r²SCAN+rVV10 gives the etch step (*O)Si(CH3)3 + HF(g) + NH3(g) → *OH + NH3(g) + SiF(CH3)3(g) (HF breaking the last Si-O back bond, with NH3 as the proton's relay) on low-cristobalite SiO2(101) carrying 4.9 single silanol (≡Si–OH) sites per nm² (1.63 nm² cell) (remark: other bonds change too; the saddle covers only a later part of the step) an out-of-plane dipole change per cell at the transition state (relative to the surface before reaction, positive outwards) of -0.04 e Å.
r²SCAN+rVV10 predicts that the etch step (*Ge)SiCl3 → *GeCl + SiCl2(g) (SiCl2 leaving; once the site has reacted with 2 Cl2) on Si0.5Ge0.5(100)-(2×1), with one Cl on each dimer atom (at the Si that starts bonded to Cl at 2.07, Cl at 2.07, Cl at 2.08, Cl at 2.69 and Ge at 2.55 Å, whose 2.07 Å bond breaks, whose 2.55 Å bond breaks, 1.22 nm² cell) (remark: includes the strain of a crowded layer; may include the relief of strain in an etched pit; one random arrangement of the alloy; other bonds change too) has a dipole moment change Δμz per cell (z pointing out of the surface, after minus before the step, any volatile product removed) of 0.00 e Å.
r²SCAN+rVV10 gives the etch step (*Si)SiH(OH)2 + HF(g) → *SiH + SiHF(OH)2(g) (HF breaking the last Si-Si back bond) on Si(111) with a monolayer of H (one on each outermost Si atom) (1.15 nm² cell) an out-of-plane dipole change per cell at the transition state (relative to the surface before reaction, positive outwards) of -0.23 e Å, a Hirshfeld charge of the reacting F in the TS of -0.19 e, a Hirshfeld charge of the reacting H in the TS of 0.02 e and a dipole moment change Δμz per cell (z pointing out of the surface, after minus before the step, any volatile product removed) of -0.11 e Å.
r²SCAN+rVV10 predicts that the etch step (*N)2(*NH)ZrF + HF(g) + H2O(g) → (*N)2ZrF2···*NH2 + H2O(g) (HF adding across the Zr-N back bond (to *NH), with H2O as the proton's relay; Zr in place of the reacting Si atom; the site also has a dative bond to *NH) on (0001)-oriented β-Si3N4 covered by NH2 and NH species at respective areal densities of 6.0 and 6.0 per nm² (1.50 nm² cell) has a dipole moment change Δμz per cell (z pointing out of the surface, after minus before the step, any volatile product removed) of -0.16 e Å.
r²SCAN+rVV10 gives the etch step (*Ge)(*GeH)2GeH + H2O(g) → (*Ge)(*GeH)GeH(OH) + *GeH2 (H2O breaking the Ge-Ge chain bond) on Ge(110) with a monolayer of H (one on each outermost Ge atom) (1.36 nm² cell) an out-of-plane dipole change per cell at the transition state (relative to the surface before reaction, positive outwards) of 0.00 e Å, a Hirshfeld charge of the reacting O in the TS of -0.19 e, a Hirshfeld charge of the reacting H in the TS of 0.03 e and an outward dipole moment of the cell with the products adsorbed, relative to the unreacted surface of -0.01 e Å.
r²SCAN+rVV10 predicts that the etch step (*N)2(*NH)GaCl → the surface without it + GaCl(g) (GaCl leaving; once the site has reacted with 1 HCl) on pristine GaN(10-10) (0.99 nm² cell) (remark: it's only for a move to another site; the saddle covers only part of the step; the saddle may be that of another motion) has an out-of-plane dipole change per cell at the transition state (relative to the surface before reaction, positive outwards) of 0.30 e Å.
r²SCAN+rVV10 gives the etch step CHF3(g) → CF2 (near the surface, with no covalent bond to it) + F (on 1 Sn) + H (on 1 O) (CHF3 breaking its C-F bond) on bare rutile SnO2(110) (1.29 nm² cell) (remark: sensitive to the slab's thickness; the product is barely a minimum) an outward dipole moment of the cell with the products adsorbed, relative to the unreacted surface of 0.24 e Å.
r²SCAN+rVV10 predicts that the etch step *AlCl + HCl(g) → *AlCl-Cl + H (on 1 N) (HCl splitting its H-Cl bond; once the site has reacted with 1 HCl) on pristine AlN(10-10) (0.93 nm² cell) (remark: the saddle covers only a later part of the step) has an out-of-plane dipole change per cell at the transition state (relative to the surface before reaction, positive outwards) of 0.02 e Å.
r²SCAN+rVV10 gives the etch step (*NH)(*O)SiF2 + HF(g) → (*O)SiF3···*NH2 (HF adding across the Si-N back bond; once the site has reacted with 1 HF) on amorphous Si2N2O terminated with 1.7 NH2, 3.4 OH and 3.4 NH groups per nm² (at the Si that starts bonded to F at 1.58, F at 1.60, O at 1.62 and N at 1.68 Å, 1.18 nm² cell) (remark: its edge-sharing tetrahedra may be unusually reactive; one patch of a glass that a learned potential made; one site of one small amorphous model; the surface is metastable, as it has a lower form) an outward dipole moment of the cell with the products adsorbed, relative to the unreacted surface of -0.48 e Å.
r²SCAN+rVV10 predicts that the etch step (*C)SiH3 + H(g) → *C• + SiH4(g) (H• breaking the last Si-C back bond, from the Si side; once the site has reacted with 2 H2) on 4H-SiC(0001), with one H on each top Si atom (0.98 nm² cell) (remark: on the hexagonally stacked one of this polytype's two terraces; other bonds change too) has an out-of-plane dipole change per cell at the transition state (relative to the surface before reaction, positive outwards) of 0.01 e Å.
r²SCAN+rVV10 gives the etch step CH2F2(g) → CH2F (on 1 Mg and 1 O) + F (on 1 Mg) (CH2F2 breaking its C-F bond) on bare MgO(100) (1.41 nm² cell) an outward dipole moment of the cell with the products adsorbed, relative to the unreacted surface of -0.59 e Å.